Calculated properties

We ran rev-vdW-DF2 on the sublimation Cr2(C11H19N2)4(s) → Cr2(C11H19N2)4(g) (C11H19N2 has SMILES CC(C)(C)c1cc(C(C)(C)C)[n-]n1) (crystal of discrete molecules packed in P2/c, 4 f.u. in the primitive cell) (remark: this method missed its lab check on differences between like compounds; the crystal's bond lengths may be wrong, to judge by measurements; this functional's sublimation energies depend on the pseudopotentials) and found that its static sublimation energy (no vibrations) is 189.9 kJ/mol, its sublimation enthalpy at 298 K (estimated as the static energy minus 2RT) is 184.9 kJ/mol, its energy to separate the crystal into unrelaxed molecules is 197.3 kJ/mol and its energy change of a free molecule on relaxing from its shape in the crystal is -7.5 kJ/mol.
We ran rev-vdW-DF2 on solid Os(C10H16)(cod) (C10H16 has SMILES C=C[CH-]CCC(C)=C([CH2-])C) (molecular crystal, space group Pbca, 8 formula units per primitive cell, hypothetical packing copied from the Ru analogue) (remark: this method missed its lab check on differences between like compounds; this functional's sublimation energies depend on the pseudopotentials) and found that its static sublimation energy (no vibrations) is 117.1 kJ/mol, its sublimation enthalpy at 298 K (estimated as the static energy minus 2RT) is 112.2 kJ/mol, its energy to separate the crystal into unrelaxed molecules is 120.1 kJ/mol and its energy change of a free molecule on relaxing from its shape in the crystal is -2.9 kJ/mol.
We ran r²SCAN+rVV10//rev-vdW-DF2 on solid C7H20BNOSi (SMILES [BH3-][N+]1([Si](C)(C)C)CCOCC1) (crystal of discrete molecules packed in P21/c, 4 f.u. in the primitive cell) (remark: the same calculation in rev-vdW-DF2 missed its lab check on differences between like compounds) and found that its static sublimation energy (no vibrations) is 106.8 kJ/mol and its sublimation enthalpy at 298 K is 101.5 kJ/mol.
We ran rev-vdW-DF2 on solid Zr(C11H23N2)(C5Me5)Cl2 (C11H23N2 has SMILES CCN=C([N-]C(C)(C)C)C(C)(C)C) (molecular crystal, space group P21/c, 8 formula units per primitive cell, an ordered model of a disordered crystal) (remark: this method missed its lab check on differences between like compounds; this functional's sublimation energies depend on the pseudopotentials) and found that its static sublimation energy (no vibrations) is 148.4 kJ/mol, its sublimation enthalpy at 298 K (estimated as the static energy minus 2RT) is 143.4 kJ/mol, its energy to separate the crystal into unrelaxed molecules is 154.6 kJ/mol and its energy change of a free molecule on relaxing from its shape in the crystal is -6.3 kJ/mol.
When solid Er(C11H20N2)(C11H19N2)3 (C11H20N2 has SMILES CC(C)(C)c1cc(C(C)(C)C)[nH]n1, C11H19N2 has SMILES CC(C)(C)c1cc(C(C)(C)C)[n-]n1) (molecular crystal, space group P21/c, 4 formula units per primitive cell) is calculated with r²SCAN-D4//rev-vdW-DF2 (remark: the same calculation in rev-vdW-DF2 missed its lab check on differences between like compounds), the static sublimation energy (no vibrations) is 164.7 kJ/mol, the sublimation enthalpy at 298 K (estimated as the static energy minus 2RT) is 159.8 kJ/mol and the D4 dispersion part of the static sublimation energy is 130.6 kJ/mol.
We ran PBE0-D4//rev-vdW-DF2 on solid Fe(C13H19)2 (C13H19 has SMILES C=C(C)[CH-]C1=CCC2CC1C2(C)C) (molecular crystal, space group P21, 2 formula units per primitive cell) (remark: the same calculation in rev-vdW-DF2 missed its lab check on differences between like compounds) and found that its static sublimation energy (no vibrations) is 107.2 kJ/mol, its sublimation enthalpy at 298 K (estimated as the static energy minus 2RT) is 102.2 kJ/mol and its D4 dispersion part of the static sublimation energy is 130.6 kJ/mol.
When solid Ti(C9H15N2)(C5H5)Cl2 (C9H15N2 has SMILES CC(C)c1cc(C(C)C)[n-]n1) (molecular crystal, space group P21/c, 12 formula units per primitive cell) is calculated with r²SCAN-D4//rev-vdW-DF2 (remark: the same calculation in rev-vdW-DF2 missed its lab check on differences between like compounds), the static sublimation energy (no vibrations) is 114.4 kJ/mol, the sublimation enthalpy at 298 K (estimated as the static energy minus 2RT) is 109.5 kJ/mol and the D4 dispersion part of the static sublimation energy is 67.8 kJ/mol.
When solid W(C10H18F4P2)(CO)5 (C10H18F4P2 has SMILES CC(C)(C)P1C(F)(F)P(C(C)(C)C)C1(F)F) (molecular crystal, space group P21/c, 8 formula units per primitive cell) is calculated with rev-vdW-DF2 (remark: this method missed its lab check on differences between like compounds; this functional's sublimation energies depend on the pseudopotentials), the static sublimation energy (no vibrations) is 119.0 kJ/mol, the sublimation enthalpy at 298 K (estimated as the static energy minus 2RT) is 114.0 kJ/mol, the energy to separate the crystal into unrelaxed molecules is 122.0 kJ/mol and the energy change of a free molecule on relaxing from its shape in the crystal is -3.1 kJ/mol.
We ran r²SCAN+rVV10//rev-vdW-DF2 on solid Cr(C4H7)(C5H5)(CO)2 (C4H7 has SMILES C=C([CH2-])C) (crystal of discrete molecules packed in P21/c, 4 f.u. in the primitive cell) (remark: the same calculation in rev-vdW-DF2 missed its lab check on differences between like compounds) and found that its static sublimation energy (no vibrations) is 106.9 kJ/mol and its sublimation enthalpy at 298 K is 100.7 kJ/mol.
When solid Fe(C9H11O)(C5H5) (C9H11O has SMILES CCCC([O-])=C1C=CC=C1) (molecular lattice, space group P212121, primitive-cell Z = 4) is calculated with PBE0-D4//rev-vdW-DF2 (remark: the same calculation in rev-vdW-DF2 missed its lab check on differences between like compounds), the static sublimation energy (no vibrations) is 100.2 kJ/mol, the sublimation enthalpy at 298 K is 95.0 kJ/mol and the D4 dispersion part of the static sublimation energy is 101.4 kJ/mol.
When solid Zr(C9H15N2Si)4 (C9H15N2Si has SMILES Cc1cc[n-]c(=N[Si](C)(C)C)c1) (molecular crystal, space group P-1, 4 formula units per primitive cell) is calculated with PBE0-D4//rev-vdW-DF2 (remark: the same calculation in rev-vdW-DF2 missed its lab check on differences between like compounds), the static sublimation energy (no vibrations) is 158.7 kJ/mol, the sublimation enthalpy at 298 K (estimated as the static energy minus 2RT) is 153.8 kJ/mol and the D4 dispersion part of the static sublimation energy is 199.0 kJ/mol.
When solid MoSn(tBu)2(C5H5)(Me)(CO)3 (crystal of discrete molecules packed in C2/c, 4 f.u. in the primitive cell) is calculated with r²SCAN+rVV10//rev-vdW-DF2 (remark: the same calculation in rev-vdW-DF2 missed its lab check on differences between like compounds), the static sublimation energy (no vibrations) is 129.9 kJ/mol and the sublimation enthalpy at 298 K (estimated as the static energy minus 2RT) is 124.9 kJ/mol.